Simulation summary

a-InGaZnO4 (low density, 4.75 g/cc), In atom (with a share of the trapped electrons; neighbours O at 2.11, 2.12 and 2.21 Å; nearest metal Zn at 2.64 Å; 1.87 Å from the defect) at an O vacancy (charge 0; the missing O was bonded to 2 In and 1 Zn; nearest metals Zn at 1.6 Å, In at 1.9 Å, In at 2.5 Å, Ga at 3.0 Å and Ga at 3.5 Å)
functional: DFT (r2SCAN)
remark: not checked against measurements; a learned potential made the glass; with the core hole its sign may differ
initial-state In 1s core-level shift (CLS) from the mean In binding energy in the defect-free film: 0.29 eV
defect-induced initial-state shift in the In 1s binding energy of the same atom: -0.06 eV

amorphous In-Ga-Zn oxide (In:Ga:Zn = 2:2:1), In atom (neighbours O at 2.07, 2.08, 2.11, 2.22, 2.34 and 2.62 Å; nearest metal In at 3.24 Å), defect-free, quenched sample 4
functional: DFT (r2SCAN)
remark: not checked against measurements; a learned potential made the glass
initial-state In 1s core-level shift (CLS) from the mean In binding energy in the defect-free film: 0.16 eV

amorphous In-Ga mixed oxide with a molar In-to-Ga ratio of 2:1, In atom (bonded to 6 O; 2.58 Å from the defect) at interstitial H (charge -1; as a hydroxyl; nearest metals In at 2.4 Å, In at 2.6 Å, In at 2.7 Å, In at 2.8 Å and Ga at 3.1 Å)
functional: DFT (r2SCAN)
remark: not checked against measurements; a learned potential made the glass; metals trap two of the electrons, and in HSE06 such forms are almost never as stable as charge +1; without the cell's charged background, about 0.2 eV higher per unit of positive charge; with the core hole its sign may differ
initial-state In 1s core-level shift (CLS) from the mean In binding energy in the defect-free film: 0.48 eV
defect-induced initial-state shift in the In 1s binding energy of the same atom: 0.50 eV

amorphous In-Ga-Zn oxide (In:Ga:Zn = 3:1:2), In atom (bonded to 5 O; to 6 O without the defect; 3.42 Å from the defect) at interstitial H (charge +1; as a hydroxyl; nearest metals In at 2.6 Å, In at 2.6 Å, In at 2.7 Å, Ga at 2.8 Å and Ga at 2.9 Å)
functional: DFT (r2SCAN)
remark: not checked against measurements; a learned potential made the glass; without the cell's charged background, about 0.2 eV higher per unit of positive charge; with the core hole its sign may differ
initial-state In 1s core-level shift (CLS) from the mean In binding energy in the defect-free film: 0.19 eV
defect-induced initial-state shift in the In 1s binding energy of the same atom: 0.00 eV

a-In–Ga–Zn–O with cation ratio In:Ga:Zn = 5:1:6, In atom (bonded to 5 O; to 6 O without the defect; 2.83 Å from the defect) at interstitial H (charge -1; as H on metal; nearest metals In at 1.9 Å, In at 1.9 Å, In at 2.8 Å, Zn at 3.0 Å and Zn at 3.2 Å)
functional: DFT (r2SCAN)
remark: not checked against measurements; a learned potential made the glass; usually not the lowest form at this charge; without the cell's charged background, about 0.2 eV higher per unit of positive charge; with the core hole its sign may differ
initial-state In 1s core-level shift (CLS) from the mean In binding energy in the defect-free film: 0.38 eV
defect-induced initial-state shift in the In 1s binding energy of the same atom: -0.08 eV

a-In–Ga–Zn–O with cation ratio In:Ga:Zn = 2:1:1, In atom (bonded to 6 O; to 5 O without the defect; 3.79 Å from the defect) at an O vacancy (charge +2; the missing O was bonded to 2 In and 1 Ga; nearest metals In at 2.3 Å, Ga at 2.4 Å, In at 2.4 Å, In at 2.7 Å and Ga at 3.5 Å)
functional: DFT (r2SCAN)
remark: not checked against measurements; a learned potential made the glass; includes a lasting rearrangement of the glass; without the cell's charged background, about 0.2 eV higher per unit of positive charge; with the core hole its sign may differ
initial-state In 1s core-level shift (CLS) from the mean In binding energy in the defect-free film: 0.01 eV
defect-induced initial-state shift in the In 1s binding energy of the same atom: -0.06 eV

a-In–Ga–Zn–O with cation ratio In:Ga:Zn = 4:2:3, In atom (bonded to 5 O; 3.49 Å from the defect) at interstitial H (charge -1; as a hydroxyl; nearest metals Zn at 2.5 Å, In at 2.5 Å, In at 2.5 Å, In at 2.7 Å and Zn at 2.9 Å)
functional: DFT (r2SCAN)
remark: not checked against measurements; a learned potential made the glass; it may ionize in a larger cell; metals trap two of the electrons, and in HSE06 such forms are almost never as stable as charge +1; without the cell's charged background, about 0.2 eV higher per unit of positive charge; with the core hole its sign may differ
initial-state In 1s core-level shift (CLS) from the mean In binding energy in the defect-free film: 0.13 eV
defect-induced initial-state shift in the In 1s binding energy of the same atom: -0.05 eV

amorphous In-Ga oxide (In:Ga = 3:1), In atom (bonded to 5 O; 3.79 Å from the defect) at interstitial H (charge -1; as a hydroxyl; nearest metals Ga at 2.5 Å, In at 2.6 Å, In at 2.9 Å, Ga at 3.0 Å and In at 3.1 Å)
functional: DFT (r2SCAN)
remark: not checked against measurements; a learned potential made the glass; metals trap two of the electrons, and in HSE06 such forms are almost never as stable as charge +1; without the cell's charged background, about 0.2 eV higher per unit of positive charge; with the core hole its sign may differ
initial-state In 1s core-level shift (CLS) from the mean In binding energy in the defect-free film: 0.02 eV
defect-induced initial-state shift in the In 1s binding energy of the same atom: 0.07 eV

a-In–Ga–Zn–O with cation ratio In:Ga:Zn = 1:3:2, In atom (with a share of the trapped electrons; neighbours O at 2.28, 2.31, 2.48 and 2.55 Å; nearest metal Zn at 3.18 Å; 3.47 Å from the defect) at interstitial H (charge -1; as a hydroxyl; nearest metals Zn at 2.2 Å, Ga at 2.5 Å, Ga at 2.7 Å, In at 2.8 Å and Ga at 3.0 Å)
functional: DFT (r2SCAN)
remark: not checked against measurements; a learned potential made the glass; it may ionize in a larger cell; metals trap two of the electrons, and in HSE06 such forms are almost never as stable as charge +1; includes a lasting rearrangement of the glass; without the cell's charged background, about 0.2 eV higher per unit of positive charge; with the core hole its sign may differ
initial-state In 1s core-level shift (CLS) from the mean In binding energy in the defect-free film: -0.18 eV
defect-induced initial-state shift in the In 1s binding energy of the same atom: -0.37 eV

amorphous In-Ga-Zn oxide (In:Ga:Zn = 5:1:3), In atom (bonded to 5 O; to 4 O without the defect; 2.91 Å from the defect) at interstitial H (charge +1; as a hydroxyl; nearest metals Zn at 2.6 Å, In at 2.8 Å, Zn at 2.8 Å, In at 2.9 Å and Ga at 3.0 Å)
functional: DFT (r2SCAN)
remark: not checked against measurements; a learned potential made the glass; includes a lasting rearrangement of the glass; without the cell's charged background, about 0.2 eV higher per unit of positive charge; with the core hole its sign may differ
initial-state In 1s core-level shift (CLS) from the mean In binding energy in the defect-free film: 0.31 eV
defect-induced initial-state shift in the In 1s binding energy of the same atom: 0.00 eV

a-In–Ga–Zn–O with cation ratio In:Ga:Zn = 3:1:1, In atom (neighbours O at 2.06, 2.08, 2.14, 2.18 and 2.28 Å; nearest metal In at 3.22 Å; 2.65 Å from the defect) at interstitial H (charge +1; as a hydroxyl; nearest metals Ga at 2.5 Å, Zn at 2.6 Å, In at 2.7 Å, In at 2.9 Å and In at 3.1 Å)
functional: DFT (r2SCAN)
remark: not checked against measurements; a learned potential made the glass; without the cell's charged background, about 0.2 eV higher per unit of positive charge; with the core hole its sign may differ
initial-state In 1s core-level shift (CLS) from the mean In binding energy in the defect-free film: 0.47 eV
defect-induced initial-state shift in the In 1s binding energy of the same atom: 0.35 eV

amorphous In-Zn mixed oxide with a molar In-to-Zn ratio of 1:1, In atom (with a share of the trapped electrons; neighbours O at 2.17, 2.18, 2.19, 2.49 and 2.53 Å; nearest metal Zn at 2.98 Å; 1.95 Å from the defect) at an O vacancy (charge 0; the missing O was bonded to 2 In and 2 Zn; nearest metals Zn at 1.6 Å, In at 2.0 Å, Zn at 2.1 Å, In at 2.3 Å and Zn at 3.4 Å)
functional: DFT (r2SCAN)
remark: not checked against measurements; a learned potential made the glass; it may ionize in a larger cell; with the core hole its sign may differ
initial-state In 1s core-level shift (CLS) from the mean In binding energy in the defect-free film: 0.53 eV
defect-induced initial-state shift in the In 1s binding energy of the same atom: 0.31 eV

a-In–Ga–Zn–O with cation ratio In:Ga:Zn = 4:1:1, In atom (neighbours O at 2.08, 2.11, 2.17, 2.21 and 2.25 Å; nearest metal Zn at 3.15 Å; 2.44 Å from the defect) at an O vacancy (charge +2; the missing O was bonded to 3 In and 1 Zn; nearest metals Zn at 2.1 Å, In at 2.4 Å, In at 2.7 Å, In at 2.8 Å and Ga at 3.2 Å)
functional: DFT (r2SCAN)
remark: not checked against measurements; a learned potential made the glass; includes a lasting rearrangement of the glass; without the cell's charged background, about 0.2 eV higher per unit of positive charge; with the core hole its sign may differ
initial-state In 1s core-level shift (CLS) from the mean In binding energy in the defect-free film: 0.65 eV
defect-induced initial-state shift in the In 1s binding energy of the same atom: 0.61 eV

a-In–Ga–Zn–O with cation ratio In:Ga:Zn = 10:1:1, In atom (bonded to 5 O; to 6 O without the defect; 2.30 Å from the defect) at an O vacancy (charge 0; the missing O was bonded to 4 In; nearest metals In at 1.9 Å, In at 2.1 Å, In at 2.3 Å, In at 2.3 Å and In at 3.4 Å)
functional: DFT (r2SCAN)
remark: not checked against measurements; a learned potential made the glass; with the core hole its sign may differ
initial-state In 1s core-level shift (CLS) from the mean In binding energy in the defect-free film: 0.26 eV
defect-induced initial-state shift in the In 1s binding energy of the same atom: 0.32 eV

amorphous In-Ga oxide (In:Ga = 1:5), In atom (bonded to 4 O; to 5 O without the defect; 3.18 Å from the defect) at an O vacancy holding two H (charge +2; as one H on metal and a hydroxyl; the missing O was bonded to 1 In and 3 Ga; nearest metals Ga at 1.9 Å, Ga at 2.2 Å, Ga at 2.3 Å, In at 2.5 Å and Ga at 3.6 Å)
functional: DFT (r2SCAN)
remark: not checked against measurements; a learned potential made the glass; without the cell's charged background, about 0.2 eV higher per unit of positive charge; with the core hole its sign may differ
initial-state In 1s core-level shift (CLS) from the mean In binding energy in the defect-free film: 0.67 eV
defect-induced initial-state shift in the In 1s binding energy of the same atom: 0.25 eV

amorphous In-Zn mixed oxide with a molar In-to-Zn ratio of 2:1, In atom (bonded to 6 O; 3.68 Å from the defect) at an O vacancy holding two H (charge 0; as two H on metals; the missing O was bonded to 4 In; nearest metals In at 2.1 Å, In at 2.2 Å, In at 2.7 Å, In at 3.0 Å and In at 3.5 Å)
functional: DFT (r2SCAN)
remark: not checked against measurements; a learned potential made the glass; the structure isn't a minimum in HSE06; with the core hole its sign may differ
initial-state In 1s core-level shift (CLS) from the mean In binding energy in the defect-free film: -0.05 eV
defect-induced initial-state shift in the In 1s binding energy of the same atom: -0.09 eV

a-In–Ga–Zn–O with cation ratio In:Ga:Zn = 1:1:4, In atom (bonded to 6 O; to 5 O without the defect; 2.63 Å from the defect) at an O vacancy holding two H (charge +2; as one H on metal and a hydroxyl; the missing O was bonded to 2 Ga and 1 Zn; nearest metals Ga at 1.8 Å, Zn at 1.9 Å, Ga at 2.0 Å, Ga at 3.2 Å and Ga at 3.4 Å)
functional: DFT (r2SCAN)
remark: not checked against measurements; a learned potential made the glass; without the cell's charged background, about 0.2 eV higher per unit of positive charge; with the core hole its sign may differ
initial-state In 1s core-level shift (CLS) from the mean In binding energy in the defect-free film: -0.28 eV
defect-induced initial-state shift in the In 1s binding energy of the same atom: 0.07 eV

amorphous In-Zn mixed oxide with a molar In-to-Zn ratio of 5:1, In atom (bonded to 5 O; 2.85 Å from the defect) at interstitial H (charge +1; as a hydroxyl; nearest metals In at 2.5 Å, In at 2.7 Å, In at 2.8 Å, In at 2.8 Å and In at 2.9 Å)
functional: DFT (r2SCAN)
remark: not checked against measurements; a learned potential made the glass; without the cell's charged background, about 0.2 eV higher per unit of positive charge; with the core hole its sign may differ
initial-state In 1s core-level shift (CLS) from the mean In binding energy in the defect-free film: -0.28 eV
defect-induced initial-state shift in the In 1s binding energy of the same atom: -0.20 eV

amorphous In-Ga oxide (In:Ga = 1:1), In atom (bonded to 6 O; 3.15 Å from the defect) at interstitial H (charge -1; as a hydroxyl; nearest metals Ga at 2.4 Å, In at 2.6 Å, Ga at 2.9 Å, Ga at 3.0 Å and Ga at 3.1 Å)
functional: DFT (r2SCAN)
remark: not checked against measurements; a learned potential made the glass; metals trap two of the electrons, and in HSE06 such forms are almost never as stable as charge +1; includes a lasting rearrangement of the glass; without the cell's charged background, about 0.2 eV higher per unit of positive charge; with the core hole its sign may differ
initial-state In 1s core-level shift (CLS) from the mean In binding energy in the defect-free film: 0.08 eV
defect-induced initial-state shift in the In 1s binding energy of the same atom: 0.05 eV

a-In–Ga–Zn–O with cation ratio In:Ga:Zn = 2:1:2, In atom (bonded to 6 O; 3.47 Å from the defect) at interstitial H (charge -1; as H on metal; nearest metals Zn at 1.7 Å, Zn at 1.7 Å, In at 2.7 Å, In at 3.2 Å and Zn at 3.4 Å)
functional: DFT (r2SCAN)
remark: not checked against measurements; a learned potential made the glass; usually not the lowest form at this charge; without the cell's charged background, about 0.2 eV higher per unit of positive charge; with the core hole its sign may differ
initial-state In 1s core-level shift (CLS) from the mean In binding energy in the defect-free film: 0.01 eV
defect-induced initial-state shift in the In 1s binding energy of the same atom: -0.04 eV